DFT results

| Compound | Space group | Case | Functional | VBM depth below vacuum [eV] |
|---|---|---|---|---|
| monoclinic CuBS2 (100) | P21 | outermost layer S, subsurface Cu, from the bulk band edges | r2SCAN meta-GGA | 5.50 |
| tetragonal ordered SrSe0.5S0.5 (001) | P4/mmm | outermost layer SrSe, subsurface SrS, from the bulk band edges | r2SCAN+rVV10 | 5.12 |
| monoclinic ZnP2 (110) | - | outermost layer 2 Zn, subsurface ZnP, from the bulk band edges | r2SCAN meta-GGA | 4.56 |
| tarapacaite (K2CrO4) | - | (010) slab, outermost layer O, subsurface K2CrO2, from the bulk band edges | HSE06 hybrid DFT | 7.59 |